First-principles data

r2SCAN + SOC gives O11Sn4Sr4 (P1, #1) a undoped Seebeck coefficient (900 K) of -10 μV/K.
r2SCAN + SOC predicts that BaFPt (R-3m, #166) (remark: The undoped crystal's own electrons and holes change the coefficient by 10 μV/K or more up to 10¹⁹ per cm³ at 600 K and up to 10²⁰ at 900 K, and the second set's often at heavier doping and lower temperature too. Those values, of which some even have their sign reversed, hang on the gap, and on giving electrons and holes the same relaxation time. r2SCAN usually makes a gap too narrow. HSE06 gives these bands a gap of 0.75 eV) has a undoped Seebeck coefficient (a, 300 K) of -541 μV/K, a undoped Seebeck coefficient (a, 600 K) of -257 μV/K, a undoped Seebeck coefficient (a, 900 K) of -183 μV/K, a undoped Seebeck coefficient (c, 300 K) of -820 μV/K, a undoped Seebeck coefficient (c, 600 K) of -423 μV/K and a undoped Seebeck coefficient (c, 900 K) of -295 μV/K.
r2SCAN + SOC predicts that HgCd3Te4 (P-4m2) (remark: The undoped crystal's own electrons and holes change the coefficient by 10 μV/K or more up to 10¹⁸ per cm³ at 600 K and up to 10¹⁹ at 900 K, and the second set's often at heavier doping and lower temperature too. Those values, of which some even have their sign reversed, hang on the gap, and on giving electrons and holes the same relaxation time. r2SCAN usually makes a gap too narrow. HSE06 gives these bands a gap of 0.84 eV) has a undoped Seebeck coefficient (a, 300 K) of -633 μV/K, a undoped Seebeck coefficient (a, 600 K) of -308 μV/K, a undoped Seebeck coefficient (a, 900 K) of -201 μV/K, a undoped Seebeck coefficient (c, 300 K) of -635 μV/K, a undoped Seebeck coefficient (c, 600 K) of -316 μV/K and a undoped Seebeck coefficient (c, 900 K) of -220 μV/K.
HSE06 + SOC predicts that CuS2Sc (P3m1, #156) has a undoped Seebeck coefficient (a, 900 K) of -192 μV/K and a undoped Seebeck coefficient (c, 900 K) of 632 μV/K.